DFT results

With DFT (PBEsol), we obtain for Ge2Sn2S3Se (space group R3m) (+2.25% shear strain between [1-100] and [0001]) an E(ε) − E(0) of 1.258 meV/atom and a shearing stress of 0.877 GPa.

Calculations on MgVO3 (space group Cmcm, no. 63) (+1.6% biaxial strain in (100), no Poisson relaxation) with PET-OMat-S (machine-learned potential) yield an E(ε) − E(0) of 6.143 meV/atom and an avg. in-plane stress (+ = tension) of 4.095 GPa.

With DFT (PBEsol), we obtain for GaAl3As4 (space group P-43m, no. 215) (under biaxial strain of +3% in the (001) plane) an E(ε) − E(0) of 13.00 meV/atom and an avg. in-plane stress (+ = tension) of 2.945 GPa.

Calculations on GaAl2P3 (space group P3m1, no. 156) (-3.6% biaxial strain in (0001), no Poisson relaxation) with PET-MAD-S 1.6+D3(BJ) (machine-learned potential) yield an E(ε) − E(0) of 36.85 meV/atom and an avg. in-plane stress (+ = tension) of -8.858 GPa.

With rev-vdW-DF2, we obtain for AlBN2 (space group Pm, no. 6) (under biaxial strain of -1.5% in the (100) plane) an E(ε) − E(0) of 4.218 meV/atom and an avg. in-plane stress (+ = tension) of -4.771 GPa.

Calculations on stannite Cu2ZnSiTe4 (space group I-42m) (-1.2% biaxial strain in the (100) plane) with DFT (PBEsol) yield an E(ε) − E(0) of 1.795 meV/atom and an avg. in-plane stress (+ = tension) of -0.934 GPa.

Calculations on super-Cmcm indium antimonide (uniaxially strained by +2.4% along [001]) with r2SCAN-L (remark: doubtful) yield an E(ε) − E(0) of 1.180 meV/atom.

Calculations on Cs4TlCl5 (space group I4, no. 79) (uniaxially strained by +2.4% along [100]) with DFT (r2SCAN) yield an E(ε) − E(0) of 1.377 meV/atom and a uniaxial stress σ (positive in tension) of 0.450 GPa.

With SevenNet-0 (machine-learned potential), we obtain for PdRuF6 (space group R-3, no. 148) (under biaxial strain of -0.5% in the (0001) plane) an E(ε) − E(0) of 0.040 meV/atom and an avg. in-plane stress (+ = tension) of -0.092 GPa.

Calculations on GaAlN2 (space group R-3m, no. 166) (uniaxially strained by +0.75% along [0001]) with DFT (PBEsol) yield an E(ε) − E(0) of 0.772 meV/atom and a uniaxial stress σ (positive in tension) of 4.262 GPa.

Calculations on CdZn4S3Te2 (space group R3m, no. 160) (under biaxial strain of +0.75% in the (11-20) plane) with DFT (r2SCAN) yield an E(ε) − E(0) of 0.929 meV/atom and an avg. in-plane stress (+ = tension) of 0.814 GPa.

Calculations on Al6P2AsSb3 (space group P3m1) (+3% biaxial strain in the (11-20) plane) with DFT (r2SCAN) yield an E(ε) − E(0) of 19.70 meV/atom and an avg. in-plane stress (+ = tension) of 4.049 GPa.

Calculations on triclinic CaGe2O5 (under biaxial strain of +2% in the (100) plane) with DFT (r2SCAN) (remark: doubtful: two programs disagree under PBEsol) yield an E(ε) − E(0) of 8.433 meV/atom.

Calculations on gamma-GaSe (space group R3m) (+2% uniaxial strain along [1-100]) with SevenNet-l3i5+D3(BJ) (machine-learned potential) yield an E(ε) − E(0) of 2.035 meV/atom and a uniaxial stress σ (positive in tension) of 1.327 GPa.

With SevenNet-0 (machine-learned potential), we obtain for Mg2CoSn (space group P63/mmc, no. 194) (uniaxially strained by +1% along [11-20]) an E(ε) − E(0) of 0.360 meV/atom and a uniaxial stress σ (positive in tension) of 0.603 GPa.

Calculations on KLuO2 (space group P63/mmc) (+2.25% shear strain between [1-100] and [11-20]) with MACE-MPA-0 (machine-learned potential) yield an E(ε) − E(0) of 1.669 meV/atom and a shearing stress of 1.534 GPa.

Calculations on VPt3 (space group Pm-3m, no. 221) (uniaxially strained by +3% along [001], zero transverse strain) with CHGNet 0.3.0 (machine-learned potential) yield an E(ε) − E(0) of 8.878 meV/atom and a uniaxial stress σ (positive in tension) of 7.149 GPa.

Calculations on Pb2SeTe (space group Pmm2) (+0.8% uniaxial strain along [010]) with PET-MAD-S 1.6 (machine-learned potential) yield an E(ε) − E(0) of 0.552 meV/atom and a uniaxial stress σ (positive in tension) of 0.689 GPa.

Calculations on ZnIn4N4S (space group R3m, no. 160) (under biaxial strain of -1% in the (0001) plane) with DFT (PBEsol) yield an E(ε) − E(0) of 2.520 meV/atom and an avg. in-plane stress (+ = tension) of -2.525 GPa.

With EAM (force field), we obtain for TiTaNi2Al4 (space group Pmm2, no. 25) (uniaxially strained by -3% along [001], zero transverse strain) (remark: doubtful: it relaxed to a cell whose proportions differ from the given one's by over 8%) an E(ε) − E(0) of 4.259 meV/atom and a uniaxial stress σ (positive in tension) of -3.286 GPa.

Calculations on silver aluminum sulfide (AgAlS2) (space group P3m1, no. 156) (under biaxial strain of -0.5% in the (10-10) plane) with r2SCAN+D3(BJ) yield an E(ε) − E(0) of 0.518 meV/atom and an avg. in-plane stress (+ = tension) of -0.927 GPa.

Calculations on Li2CdI4 (space group P-42m, no. 111) (under biaxial strain of +1.2% in the (001) plane) with SevenNet-0 (machine-learned potential) yield an E(ε) − E(0) of 0.272 meV/atom and an avg. in-plane stress (+ = tension) of 0.100 GPa.

Calculations on Cs2Cu2Cl2IBr (space group Amm2, no. 38) (uniaxially strained by +4.5% along [001], zero transverse strain) with DFT (r2SCAN) yield an E(ε) − E(0) of 4.835 meV/atom and a uniaxial stress σ (positive in tension) of 0.983 GPa.

Calculations on ScGa2AlN4 (space group P-42m, no. 111) (under biaxial strain of -0.8% in the (100) plane) with DFT (r2SCAN) yield an E(ε) − E(0) of 1.079 meV/atom and an avg. in-plane stress (+ = tension) of -1.729 GPa.

With MACE-MPA-0 (machine-learned potential), we obtain for L10 VIr (+1% biaxial strain in (100), no Poisson relaxation) an E(ε) − E(0) of 5.205 meV/atom and an avg. in-plane stress (+ = tension) of 5.826 GPa.

With MACE-MPA-0 (machine-learned potential), we obtain for Ta2TiSi3C6 (space group P3m1) (+1.2% shear strain between [0001] and [11-20]) an E(ε) − E(0) of 0.280 meV/atom and a shearing stress of 0.615 GPa.

With SCAN+rVV10, we obtain for tetradymite-type Bi2Se2Te (under biaxial strain of +1.5% in the (0001) plane) an E(ε) − E(0) of 2.946 meV/atom and an avg. in-plane stress (+ = tension) of 1.062 GPa.

Calculations on MgGeP2O8 (space group C2/m) (-1% uniaxial strain along [001]) with r2SCAN-L yield an E(ε) − E(0) of 0.575 meV/atom and a uniaxial stress σ (positive in tension) of -1.231 GPa.

With DFT (PBEsol), we obtain for BeZn3S2Se2 (space group Cmm2) (+1% biaxial strain in the (001) plane) an E(ε) − E(0) of 1.180 meV/atom and an avg. in-plane stress (+ = tension) of 0.969 GPa.

Calculations on LN-type zinc metatitanate (under biaxial strain of -1.5% in the (0001) plane) with MACE-MPA-0 (machine-learned potential) yield an E(ε) − E(0) of 5.270 meV/atom and an avg. in-plane stress (+ = tension) of -5.335 GPa.

Calculations on ScGaAl2N4 (space group Cmmm) (+1% biaxial strain in the (100) plane) with DFT (PBEsol) yield an E(ε) − E(0) of 3.084 meV/atom and an avg. in-plane stress (+ = tension) of 5.383 GPa.

Calculations on magnesium metavanadate (MgV2O6) (space group C2/m, no. 12) (uniaxially strained by -2.4% along [100]) with DFT (PBEsol) (remark: doubtful: a label or description may not fit the structure that was computed) yield an E(ε) − E(0) of 0.682 meV/atom and a uniaxial stress σ (positive in tension) of -0.676 GPa.